First-principles data

wurtzite Al0.67Sc0.33N with Zn on 18.8% of the cation sites and compensating vacancies on 6.25% of the N sites, stress-free, one quasi-random Al23Sc16Zn9N45 cell, uniform polarization reversal through the layered hexagonal structure by HSE06 on r²SCAN+rVV10 geometries => theoretical electronic band gap (at the transition state) 1.78 eV
α-PbO2-type TiO2 with 2 La for Ti and 2 F for O in 8 formula units, lowest arrangement found, stress-free, space group P-1 by HSE06 on r²SCAN+rVV10 geometries (remark: not checked against measurements; the α-PbO2-type cell is partly reconstructed; the α-PbO2-type cell's phonons weren't tested) => theoretical electronic band gap 4.38 eV
NaCl-type SrO–BaO superlattice with (110) orientation, 1 and 1 cation planes in turn, stress-free, space group P4mm by DD-PBE0 on r²SCAN+rVV10 geometries (remark: not checked against measurements) => theoretical electronic band gap 4.27 eV
180° domain wall on (010) in polar orthorhombic (Pca21) ZrO2, with the tetragonal pattern kept and the polar layers in register, at -1% biaxial strain across the polar axis by r²SCAN+rVV10 (remark: not checked against measurements) => theoretical electronic band gap (of a single domain, on the supercell's k-mesh) 4.40 eV, theoretical electronic band gap (with the walls, on the supercell's k-mesh) 4.39 eV, VBM shift relative to a single domain 0.03 eV, CBM shift with respect to the single domain 0.03 eV
monolayer BN on a polar monolayer of α-In2Se3-type In2Te3, √3×√3 on 1×1 cells, rotated by 30°, the polar layer strained to fit, the polar layer's dipole away from BN, which lies on its sixfold side by r²SCAN+rVV10 (remark: not checked against measurements) => theoretical electronic band gap 1.00 eV
t-phase ZrO2 (P42/nmc) with 3.12% Sr (cation-site basis) and 1.56% compensating O vacancies (O-site basis), stress-free, one quasi-random Zr31SrO63 cell by hybrid DFT (HSE06) (remark: not checked against measurements) => theoretical electronic band gap (counting any defect levels) 5.60 eV
ZrO2 + 6.25 at.% Sc (cation basis), orthorhombic Pbca, antipolar, with 1.56% of O sites empty to balance the dopant charge, clamped to the polar phase's (001) plane at +3% biaxial strain, in its own lowest orientation, one quasi-random Zr30Sc2O63 cell by HSE06 on r²SCAN+rVV10 geometries (remark: not checked against measurements) => theoretical electronic band gap (counting any defect levels) 4.99 eV
perovskite-phase SrTiO3 with La occupying 1 of the Sr sites and Al occupying 1 of the Ti sites in 4 formula units, lowest arrangement found, (001) film at -1% biaxial strain, space group P2 by HSE06 on r²SCAN+rVV10 geometries (remark: not checked against measurements; for one orientation of the dopants) => theoretical electronic band gap 3.53 eV
P42/nmc-phase Hf0.5Zr0.5O2 with 3.12% Ga and 3.12% Sc cation substitution, compensated by vacancies on 1.56% of the O sites, stress-free, one quasi-random Hf15Zr15GaScO63 cell by DFT (LDA) (remark: not checked against measurements) => theoretical electronic band gap (counting any defect levels) 4.10 eV
tetragonal (P42/nmc) HfO2 with La on 12.5% of the cation sites and compensating vacancies on 3.12% of the O sites, clamped to the polar phase's (111) plane at +2% biaxial strain, in its own lowest orientation, one quasi-random Hf28La4O62 cell by HSE06 on r²SCAN+rVV10 geometries (remark: not checked against measurements; the tetragonal cell is distorted, and is tetragonal only on average) => theoretical electronic band gap (counting any defect levels) 5.80 eV
t-phase HfO2 (P42/nmc) with 6.25% Al (cation-site basis) and 1.56% compensating O vacancies (O-site basis), clamped to the polar phase's (001) plane at +3% biaxial strain, in its own lowest orientation, one quasi-random Hf30Al2O63 cell by HSE06 on r²SCAN+rVV10 geometries (remark: not checked against measurements; the tetragonal cell is distorted, and is tetragonal only on average) => theoretical electronic band gap (counting any defect levels) 5.80 eV
antipolar Pbca polymorph of Hf0.5Zr0.5O2 co-substituted with lanthanum (6.25% of metal sites) and germanium (3.12% of metal sites) and compensated by oxygen vacancies (1.56% of oxygen sites), stress-free, one quasi-random Zr15Hf14La2GeO63 cell by DFT (LDA) (remark: not checked against measurements) => theoretical electronic band gap (counting any defect levels) 3.63 eV